Computed values

BaCuIn<sub>3</sub> (space group I4mm) by r²SCAN → Δ<sub>SC</sub> 0.020 meV, London penetration depth λ<sub>L</sub> 43 nm, superconducting coherence length 6600 nm, phonon-enhanced Sommerfeld coefficient 6.4 mJ/(K² mol of formula units), N(E<sub>F</sub>) for both spins 0.39 per eV per atom, Drude plasma energy 5.4 eV
Suzuki-type Li<sub>6</sub>MgBr<sub>8</sub>, hole transport by r2SCAN+SOC → Seebeck coefficient at 600 K and a carrier concentration of 1e+18 cm⁻³ 745 uV/K, Seebeck coefficient at 600 K and a carrier concentration of 1e+19 cm⁻³ 547 uV/K, Seebeck coefficient at 600 K and a carrier concentration of 1e+20 cm⁻³ 349 uV/K, Seebeck coefficient at 600 K and a carrier concentration of 1e+21 cm⁻³ 161 uV/K
rubidium disulfide (Rb<sub>2</sub>S<sub>2</sub>) (space group P-62m), mobile electrons by r2SCAN+SOC → (S²σ/τ)_max at room temperature 8.6 ×10¹⁰ W/(m K² s), (S²σ/τ)_max at T = 600 K 31 ×10¹⁰ W/(m K² s), (S²σ/τ)_max at T = 900 K 55 ×10¹⁰ W/(m K² s)
Ba<sub>2</sub>Ta<sub>6</sub>O<sub>15</sub>(SeO<sub>3</sub>)<sub>2</sub> (space group C2/m), T = 300 K by r²SCAN → phononic part of the thermal conductivity 2.1 W/mK, k<sub>L</sub> (no isotope scattering) 2.1 W/mK, lattice thermal conductivity κ<sub>L</sub> for 100 nm grains 1.9 W/mK, lattice thermal diffusivity 0.98 mm²/s, C<sub>V</sub> per unit volume 2.19 MJ/(m³ K), heat-capacity-weighted anharmonic linewidth-to-frequency ratio in percent 3.8
SrMg<sub>2</sub>BiSb (space group P3m1) by r2SCAN+rVV10 and r2SCAN (remark: signs depend on the cell's orientation) → piezoelectric constant e<sub>15</sub> 0.00 C/m², piezoelectric constant e<sub>22</sub> 0.00 C/m², piezoelectric constant e<sub>31</sub> -0.01 C/m², piezoelectric constant e<sub>33</sub> 0.01 C/m²
YWN<sub>3</sub> (space group R3c), hole transport by r2SCAN+SOC → (S²σ/τ)_max at room temperature 29 ×10¹⁰ W/(m K² s), (S²σ/τ)_max at T = 600 K 66 ×10¹⁰ W/(m K² s), (S²σ/τ)_max at T = 900 K 79 ×10¹⁰ W/(m K² s)
Ba<sub>2</sub>CePtO<sub>6</sub> (space group Fm-3m) by r²SCAN → vibrational Helmholtz energy A<sub>vib</sub> at 50 K 52 meV atom⁻¹, vibrational Helmholtz energy A<sub>vib</sub> at 100 K 50 meV atom⁻¹, vibrational Helmholtz energy A<sub>vib</sub> at 200 K 36 meV atom⁻¹, vibrational Helmholtz energy A<sub>vib</sub> at 298 K 13 meV atom⁻¹, vibrational Helmholtz energy A<sub>vib</sub> at 600 K -95 meV atom⁻¹, vibrational Helmholtz energy A<sub>vib</sub> at 1000 K -294 meV atom⁻¹
wurtzite magnesium selenide by r2SCAN+rVV10 → S<sub>11</sub> + S<sub>12</sub> at 0 K 12.0 1/TPa, s<sub>13</sub>(0 K) -5.59 1/TPa, s<sub>33</sub>(0 K) 18.4 1/TPa
LiSrTa<sub>2</sub>O<sub>6</sub>(OH) (space group Ama2), mobile electrons by HSE06+SOC → Seebeck coefficient at room temperature and a carrier concentration of 1e+18 cm⁻³ -476 uV/K, Seebeck coefficient at room temperature and a carrier concentration of 1e+19 cm⁻³ -278 uV/K, Seebeck coefficient at room temperature and a carrier concentration of 1e+20 cm⁻³ -89 uV/K
glaserite-type K<sub>3</sub>ErV<sub>2</sub>O<sub>8</sub> (space group P-3m1), mobile electrons by r2SCAN+SOC → Seebeck coefficient at room temperature and a carrier concentration of 1e+18 cm⁻³ -605 uV/K, Seebeck coefficient at room temperature and a carrier concentration of 1e+19 cm⁻³ -408 uV/K, Seebeck coefficient at room temperature and a carrier concentration of 1e+20 cm⁻³ -225 uV/K, Seebeck coefficient at room temperature and a carrier concentration of 1e+21 cm⁻³ -85 uV/K
wurtzite cadmium telluride (space group P6<sub>3</sub>mc), T = 300 K by r2SCAN+rVV10 → cubic force at classical thermal amplitudes (% of harmonic) 25, 100 × τ<sub>4ph</sub>⁻¹/τ<sub>total</sub>⁻¹ for heat-carrying modes 36, coherence contribution to lattice thermal conductivity in percent 1
Ca<sub>2</sub>MgP<sub>2</sub> (space group Cmc2<sub>1</sub>) by r²SCAN → √⟨u²⟩ per Cartesian component for Ca at 298 K 0.102 angstrom, √⟨u²⟩ per Cartesian component for Mg at 298 K 0.095 angstrom, √⟨u²⟩ per Cartesian component for P at 298 K 0.091 angstrom